At the PBE+D4 level, AlB5P6 (P-62m) (at 4 GPa) (remark: doubtful) shows a density of states within about 0.4 eV of the Fermi level of 0.101 states/eV per atom.
At the DFT (PBE) level, TiV2NbO8 (Immm, orthorhombic) shows a density of states within about 0.4 eV of the Fermi level of 0.459 states/eV per atom, a spin polarisation near the Fermi level of 89.12 % and a largest spin moment on one atom of 1.165 μB.
At the DFT (PBEsol) level, Co3Ni3P2As4 (Cm, monoclinic) (+1.6% equibiaxial strain in (010)) shows a density of states within about 0.4 eV of the Fermi level of 0.481 states/eV per atom, an energy relative to the unstrained cell of 4.382 meV/atom and a mean in-plane stress, positive in tension of 3.406 GPa.
According to PBE+rVV10L, MnGa4 (Im-3m, cubic) (remark: doubtful) has a density of states within about 0.4 eV of the Fermi level of 0.348 states/eV per atom.
At the DFT-LDA level, CdCuO2 (P3m1, trigonal) shows a density of states within about 0.4 eV of the Fermi level of 0.514 states/eV per atom and a largest spin moment on one atom of 0.002 μB.
At the DFT (PBEsol) level, Ta2WCo9 (R3m, rhombohedral) (+0.75% strain applied along the [0001] axis) shows a density of states within about 0.4 eV of the Fermi level of 0.982 states/eV per atom, an energy relative to the unstrained cell of 0.886 meV/atom and a uniaxial stress, positive in tension of 3.400 GPa.
At the r2SCAN meta-GGA level, VTa2NbS8 (Pmmm, orthorhombic) (-3% equibiaxial strain in (001)) shows a density of states within about 0.4 eV of the Fermi level of 0.430 states/eV per atom, a spin polarisation near the Fermi level of 21.32 % and a largest spin moment on one atom of 1.434 μB.
According to DFT (PBE), YCrO4 (I41/a) (-1% biaxial strain in the (001) plane) has a density of states within about 0.4 eV of the Fermi level of 0.342 states/eV per atom, a spin polarisation near the Fermi level of 96.79 %, a largest spin moment on one atom of 0.759 μB, an energy relative to the unstrained cell of 2.199 meV/atom and a mean in-plane stress, positive in tension of -2.739 GPa.
According to r2SCAN meta-GGA, Hf3Nb2Mo3N8 (Pm, monoclinic) (ε = +3% along [100], all other strain components zero) has a density of states within about 0.4 eV of the Fermi level of 0.396 states/eV per atom.
According to DFT-LDA, TaVSi4 (P2) (+1% biaxial strain in the (100) plane) has a density of states within about 0.4 eV of the Fermi level of 0.391 states/eV per atom, an energy relative to the unstrained cell of 4.021 meV/atom and a mean in-plane stress, positive in tension of 4.719 GPa.
According to PBE+D3(BJ), WTi2ReS8 (P-6m2, hexagonal) (+0.8% equibiaxial strain in (0001)) (remark: doubtful: the average over energy may be far from the value at the Fermi level itself, and can even change the other way) has a density of states within about 0.4 eV of the Fermi level of 0.364 states/eV per atom and a spin polarisation near the Fermi level of 13.57 %.
According to PBE+D3(BJ), TaW2MoSe8 (Pmm2, orthorhombic) ((010)-plane biaxial strain: +2%, cell clamped out of plane) (remark: doubtful) has a density of states within about 0.4 eV of the Fermi level of 0.252 states/eV per atom.
At the DFT (PBEsol) level, GaVC2 (P3m1) (-1% biaxial strain in the (0001) plane) (remark: doubtful: the average over energy may be far from the value at the Fermi level itself, and can even change the other way) shows a density of states within about 0.4 eV of the Fermi level of 0.353 states/eV per atom.
According to DFT (PBEsol), SrHfZn6Ge3 (P-6, hexagonal) (+0.8% equibiaxial strain in (0001)) has a density of states within about 0.4 eV of the Fermi level of 0.271 states/eV per atom, an energy relative to the unstrained cell of 1.056 meV/atom and a mean in-plane stress, positive in tension of 1.238 GPa.
At the DFT (PBEsol) level, Mg2Cu (Fddd, orthorhombic) (-2% strain applied along the [010] axis) shows a density of states within about 0.4 eV of the Fermi level of 0.323 states/eV per atom, an energy relative to the unstrained cell of 2.005 meV/atom and a uniaxial stress, positive in tension of -1.818 GPa.
According to DFT (PBE), Cd3S2Se (P2/m, monoclinic) (-2.4% equibiaxial strain in (001)) has a density of states within about 0.4 eV of the Fermi level of 0.092 states/eV per atom.
According to DFT (PBEsol), Zr2Mo2InTe8 (Imm2, orthorhombic) (+1% equibiaxial strain in (001)) has a density of states within about 0.4 eV of the Fermi level of 0.373 states/eV per atom and a largest spin moment on one atom of 0.000 μB.
At the r²SCAN+rVV10 level, CuAsO (Pnma, orthorhombic) shows a density of states within about 0.4 eV of the Fermi level of 0.099 states/eV per atom.
At the rev-vdW-DF2 level, SbBN2 (Cmm2, orthorhombic) shows a density of states within about 0.4 eV of the Fermi level of 0.353 states/eV per atom.
According to r²SCAN+rVV10, ordered CuZnAs0.25P0.75 (P-43m, cubic) (-3% equibiaxial strain in (001)) has a density of states within about 0.4 eV of the Fermi level of 0.064 states/eV per atom and a mean in-plane stress, positive in tension of -3.721 GPa.
At the DFT-LDA level, Li4Cr3NiO8 (R-3m, rhombohedral) (remark: not the ground state; doubtful) shows a density of states within about 0.4 eV of the Fermi level of 0.355 states/eV per atom and a spin polarisation near the Fermi level of 76.98 %.
At the DFT (PBE) level, Li5Nb4O8 (F-43m) (remark: doubtful: the cells may differ in a second way, such as a distortion that only some of them made, so their differences needn't come from the stated change) shows a density of states within about 0.4 eV of the Fermi level of 0.427 states/eV per atom.
At the revPBE level, TiRuNi2Si8 (Cmmm) (at 16 GPa) shows a density of states within about 0.4 eV of the Fermi level of 0.278 states/eV per atom.
At the DFT (PBE) level, SnGeSi4 (Cm, monoclinic) shows a density of states within about 0.4 eV of the Fermi level of 0.041 states/eV per atom.